Calculated properties

Q: What does r2SCAN on HSE06 geometries give for manganese substituting for hafnium in m-HfO2 (charge +2, spin 5/2, about C1 symmetry, nucleus: O with 1 Mn at 2.05 Å and 2 Hf at 2.29 to 2.39 Å, 2.05 Å from the atom with the most spin) (remark: in a test radical the isotropic part was over 25% off the all-electron value)?
A: The isotropic ¹⁷O HFCC is -19.7 MHz and the uniaxial hyperfine constant b of the oxygen-17 nucleus (A∥ = a + 2b) is -21.4 MHz.

Q: What does PBEsol on HSE06 geometries give for the model's 9 Zr atoms bonded to six O in the amorphous Hf0.5Zr0.5O2 in a stack of Hf0.5Zr0.5O2 on SiO2/Si(001) (remark: atoms' shifts narrowly missed their lab check; one small model of the interface)?
A: The mean initial-state Zr 3d core-level shift (CLS), referenced to the average BE inside the a-Hf0.5Zr0.5O2 is -0.11 eV, the lowest initial-state contribution to the zirconium 3d chemical shift from the mean peak position inside the amorphous Hf0.5Zr0.5O2 is -0.44 eV and the highest initial-state contribution to the zirconium 3d binding-energy shift relative to the mean line inside the a-Hf0.5Zr0.5O2 is 0.17 eV.

Task: estimate the rev-vdW-DF2 result for the reaction IrF6* + Al* → IrF5* + AlF* on Ir(111) (remark: this method missed its lab check; the barrier may be too low, as DFT didn't follow the whole path).
Answer: ΔE‡ from the separately adsorbed reactants 0.07 eV

Task: estimate the r2SCAN-D4//ωB97X-D3(BJ) result for the loss of Br⁻ from SiF2BrI on gas-phase electron attachment to leave neutral SiF2I (remark: not checked against measurements).
Answer: thermodynamic threshold energy at 0 K 0.61 eV

Q: What does B2GP-PLYP-D3(BJ)//ωB97X-D3(BJ) give for the dissociation of RuO2Br2 into RuO2Br and Br in the gas phase (remark: not checked against measurements)?
A: The energy required to break the bond at T = 0 K is 2.16 eV.

Q: What does HSE06 on r2SCAN geometries give for slip by 1/2[110] on (001) in GaN (F-43m) (between atomic planes 1.12 Å apart) (remark: not checked against measurements)?
A: The unstable stacking fault energy γ_usf with in-plane relaxation also allowed is 5018 mJ/m².

Q: What does DFT-r2SCAN give for an In atom (bonded to 6 O at 2.13 to 2.42 Å) in amorphous InGaZnO4 (cooled at 3 K/ps) (defect-free, quenched sample 7) (remark: such values missed their lab check, which had only other elements; a learned potential made the glass)?
A: The ¹¹⁵In quadrupole coupling C_Q (eQV_zz/h) is 190 MHz and the η (EFG) is 0.78.

Task: estimate the ωB97M-V//r2SCAN+rVV10 result for In(EtCp) adsorbed on hydroxylated α-Al2O3(0001), with 15.3 bridging OH per nm² (molecular adsorption, coverage 0.73 nm⁻²) (remark: not checked against measurements).
Answer: E_slab+ads − E_slab − E_ads,free -0.78 eV

Q: What does rev-vdW-DF2 give for SiI2 adsorbed on Si-terminated C54-TiSi2(111) (remark: some starts fell apart, so it may be short-lived)?
A: The ΔZPVE on adsorption is 0.03 eV, the adsorbate net charge from Bader charge analysis is -0.29 e, the ΔΦ_ads at an area of 1.36 nm² per adsorbate is 0.14 eV and the highest unscaled harmonic adsorbate frequency ω_max is 361 cm⁻¹.

Q: What does ωB97M-V//ωB97X-D3(BJ) give for the gas-phase dissociative electron attachment e⁻ + InMe(OAc) → InMe + OAc⁻ (remark: not checked against measurements)?
A: The thermodynamic threshold energy at 0 K is -0.27 eV.

Q: What does DFT-r2SCAN give for an In atom (with a share of the trapped electrons; neighbours O at 2.06, 2.27, 2.27 and 2.65 Å; nearest metal Ga at 2.91 Å; 3.59 Å from the defect) at interstitial H (charge -1; as a hydroxyl; nearest metals Ga at 2.4 Å, Zn at 2.7 Å, Ga at 2.8 Å, Zn at 2.8 Å and Zn at 3.0 Å) in amorphous In-Ga-Zn oxide (In:Ga:Zn = 3:1:1) (remark: a learned potential made the glass; it may ionize in a larger cell; metals trap two of the electrons, and in HSE06 such forms are almost never as stable as charge +1; includes a lasting rearrangement of the glass)?
A: The s-electron gain inside the atomic sphere vs. the same atom with no defect is 0.20.

Q: What does transition-state theory on r2SCAN+rVV10 give for the reaction O-H* + HfCp2Cl2 → O-Hf(C5H5)2Cl* + HCl (HfCp2Cl2 = dichlorobis(cyclopentadienyl)hafnium) on amorphous MoO3 with an OH density of 4.1 nm⁻², as a model of native Mo oxide (1.46 nm² periodic slab, gas held at 10 Pa) (remark: this method missed its lab check on sticking probabilities; from a constrained structure, not a true saddle; one patch of a glass that a learned potential made; with estimated vibrations)?
A: The common logarithm of the net per-site reaction rate in s⁻¹ at 150 °C, competition from other reactions ignored is 4.1, the common logarithm of the net per-site reaction rate in s⁻¹ at 250 °C, competition from other reactions ignored is 4.1, the common logarithm of the net per-site reaction rate in s⁻¹ at 350 °C, competition from other reactions ignored is 4.0 and the common logarithm of the net per-site reaction rate in s⁻¹ at 450 °C, competition from other reactions ignored is 4.0.

Task: estimate the r2SCAN+rVV10 result for SiMe3(OH) adsorbed on bare Rh(111) (coverage 1.01 per nm², intact).
Answer: shortest O_ads–Rh_surf bond distance 2.21 Å, largest Si-O bond length change upon adsorption 0.041 Å and largest Si-C bond length change upon adsorption -0.015 Å

Q: What does RPBE//rev-vdW-DF2 give for CH2CCHC* dissociation to CHCCHC* + H* at the (10-11) surface of ruthenium?
A: The E_a from the adsorbed reactant is 0.44 eV.

Task: estimate the HSE06+rVV10 on r2SCAN+rVV10 geometries result for a single Pt adatom on free-standing pristine monolayer h-BN under 4% biaxial tensile strain (remark: the same calculation in r2SCAN+rVV10 missed its lab check).
Answer: binding energy at the most stable site, relative to the free atom (positive = bound) 1.84 eV and E_TS − E_free atom for penetration through the sheet 3.02 eV

Task: estimate the CCSD(T)//PBE0-D3(BJ) result for the gas-phase reaction Al(C2H5)2I → Al(C2H5)(CH2)I + CH3 (remark: not checked against measurements).
Answer: heat of reaction, ΔH, at 298 K 340.9 kJ/mol

Q: What does TASK on r2SCAN geometries give for 3C-SiC (space group F-43m) with 1.56% of the C atoms replaced by Al (7.6×10²⁰ cm⁻³) (periodically repeated neutral dopants, lattice constants fixed at the undoped r2SCAN values, no SOC) (remark: not checked against measurements)?
A: The computed mean energy of the lowest majority-spin impurity band in the gap (above the valence band edge) is 0.91 eV, the computed bottom of the lowest majority-spin impurity band in the gap (above the valence band edge) is 0.74 eV, the computed top of the lowest majority-spin impurity band in the gap (above the valence band edge) is 1.37 eV, the filling of the lowest majority-spin dopant-induced band inside the gap is 100 %, the share on Al of the lowest majority-spin impurity band in the gap is 20 % and the share on Al's neighbors of the lowest majority-spin impurity band in the gap is 31 %.

Task: estimate the rev-vdW-DF2 on r2SCAN+rVV10 geometries result for the reaction Si-CH3 + HF → Si-F + CH4 of one molecule with one Si-CH3 bond in organosilica glass (SiCOH) with equimolar CH3 and Si (model composition Si22C22O33H66) (arithmetic mean across 3 typical bonds) (remark: the same calculation in r2SCAN+rVV10 missed its lab check on reaction energies; the glass is a bond-switching model).
Answer: reaction energy (relative to the gas-phase molecule and pristine glass, by-product in the gas phase, negative if exothermic) -1.46 eV

Q: What does RPBE give for the L12 Al3Sc(111) / 7 atomic planes of N-terminated rock-salt TiN(111) / L12 Al3Sc(111) junction (in bottom-up order, commensurate supercell of 1:4:1 surface cells, at most 2.3% strain, no twist between close-packed rows, electrodes mutually aligned) (remark: the same calculation in r2SCAN missed its lab check; an idealized interface)?
A: The adhesive work between TiN and the Al3Sc above it is 3.60 J m⁻².

Q: What does DFT-r2SCAN give for a Zn atom (bonded to 4 O at 1.94 to 2.07 Å) in amorphous indium gallium zinc oxide with an atomic ratio of In:Ga:Zn = 2:1:1 (non-defective cell, melt-quench realization 4) (remark: such values missed their lab check; a learned potential made the glass)?
A: The ⁶⁷Zn quadrupolar coupling constant C_Q is -19.8 MHz and the η (EFG) is 0.69.

Q: What does LAK ΔSCF on r2SCAN geometries give for a hydroxyl's O at interstitial H (charge +1) in indium gallium oxide (amorphous, 1 In per 5 Ga) (remark: a learned potential made the glass; without the cell's charged background, about 0.2 eV higher per unit of positive charge; some sites include a lasting rearrangement of the glass)?
A: The O 1s core-level shift (CLS) averaged over 8 sites and referenced to the mean O binding energy in the defect-free film is 1.51 eV, the O 1s chemical shift with respect to the average O 1s binding energy in the defect-free film, lowest of 8 sites is 1.19 eV, the O 1s core-level binding energy shift relative to the O average in the defect-free film (maximum over 8 sites) is 1.82 eV, the O 1s BE shift vs. the defect-free film's O mean (average of the 4 sites with 2 Ga as bonded neighbors) is 1.55 eV and the mean O 1s binding-energy shift of the 3 sites coordinated by 1 In and 1 Ga, referenced to the mean for O in the defect-free film is 1.56 eV.

Task: estimate the RPBE//rev-vdW-DF2 result for cyclo[CH2CHCHCHCHCHCHCH](ads) + O(ads) → cyclo[CHCHCHCHCHCHCHCH](ads) + OH(ads) on Cu(111) (remark: not checked against measurements).
Answer: energy change of the surface reaction, each species adsorbed on its own -0.60 eV

Task: estimate the HSE06-D3(BJ) on r2SCAN+rVV10 geometries result for a bilayer of PtSSe (S-Pt-Se from the bottom) on H-MoTe2 sliding from AbA BaC to AbA CbA stacking (sites labeled bottom to top, uppercase for anions and lowercase for cations, strained to the same lattice parameter) (remark: not checked against measurements).
Answer: change in the electrostatic potential offset (upper vacuum plateau minus lower) -81.7 mV and switchable 2D sheet polarization (half the size of the change in dipole per area normal to the plane) 0.362 pC/m

Task: estimate the CCSD(T)//ωB97X-D3(BJ) result for the gas-phase dissociative ionization e⁻ + SiMe(OMe)2 → SiMe(OMe)⁺ + OCH3 + 2 e⁻ (remark: not checked against measurements).
Answer: thermodynamic threshold energy at 0 K 11.32 eV

Task: estimate the r2SCAN+rVV10 result for the reaction Zr-O + H2 → Zr-H + H-O of one molecule with one Zr-O bond in amorphous phase of ZrO2 (for one 2.07 Å Zr–O bond chosen for its low-energy transition state, attacked Zr coordinated by 6 O, leaving O by 3 Zr, Zr–O–Zr angles 126° and 129° to that bond) (remark: a learned potential made the glass; other bonds change too; the attacked bond doesn't fully break).
Answer: ZPE correction to the reaction energy (from the gas-phase molecule and pristine glass) 0.23 eV

Task: estimate the LAK on r2SCAN geometries result for a Zn atom (bonded to 4 O; 3.87 Å from the defect) at an O vacancy holding one H (charge -1; as H on metal; the missing O was bonded to 2 In and 1 Zn; nearest metals In at 2.0 Å, Zn at 2.3 Å, In at 2.5 Å, Ga at 2.8 Å and Ga at 3.4 Å) in amorphous In-Ga-Zn oxide (In:Ga:Zn = 3:2:1) (remark: such values missed their lab check; a learned potential made the glass; it may ionize in a larger cell; metals trap two of the electrons, and in HSE06 such forms are almost never as stable as charge +1).
Answer: ⁶⁷Zn quadrupolar coupling constant C_Q 24.8 MHz

Q: What does rev-vdW-DF2 give for adsorbed C2 on Al/Ni-terminated NiAl(110) (remark: this method missed its lab check)?
A: The formation energy relative to CH4(g) and H2(g) is 3.75 eV.

Q: What does binary-encounter-Bethe (BEB) theory on Hartree-Fock orbitals with an ωB97M-V threshold give for gaseous CCl (name: chloromethylidyne radical) (remark: not checked against measurements)?
A: The total electron-impact ionization cross section Q_ion(70 eV) is 4.89 Å², the total electron-impact ionization cross section Q_ion(100 eV) is 4.74 Å², the total electron-impact ionization cross section Q_ion(200 eV) is 3.71 Å², the total electron-impact ionization cross section Q_ion(500 eV) is 2.15 Å² and the total electron-impact ionization cross section Q_ion(1000 eV) is 1.30 Å².

Task: estimate the optB88-vdW//rev-vdW-DF2 result for the reaction PF3(a) → PF2(a) + F(a) on RhSi(011) in the MnP structure with Si termination (axes b < a < c) (remark: not checked against measurements).
Answer: energy change of the surface reaction, each species adsorbed on its own -0.88 eV

Q: What does r2SCAN+rVV10 give for a neutral In atom on Al's site in clean AlN(10-10) surface (in-plane supercell area 1.23 nm²)?
A: The Bader charge of the In atom (in the top atomic layer) is 1.47 e, the Bader charge of the In atom (in the second atomic layer) is 1.56 e, the Bader charge of the In atom (in the third atomic layer) is 1.53 e, the Bader charge of the In atom (in the fourth atomic layer) is 1.56 e and the Bader charge of the In atom (in the sixth atomic layer) is 1.56 e.

Task: estimate the HSE06+rVV10 on r2SCAN+rVV10 geometries result for one Cu atom on free-standing graphene with a Stone-Wales defect (remark: the same calculation in r2SCAN+rVV10 missed its lab check).
Answer: binding energy at the most stable site, relative to the free atom (positive = bound) 0.65 eV, E_TS − E_free atom for penetration through the sheet 4.32 eV, energy at the global minimum site vs. adatom on the pristine sheet -0.40 eV and energy change from an adatom on the pristine sheet to the transition state for crossing the sheet 4.57 eV

Q: What does CCSD(T)//ωB97X-D3(BJ) give for the gas-phase ion-pair formation e⁻ + ZnH(tBu) → ZnH⁻ + tBu⁺ + e⁻ (remark: not checked against measurements)?
A: The thermodynamic threshold energy at 0 K is 8.76 eV.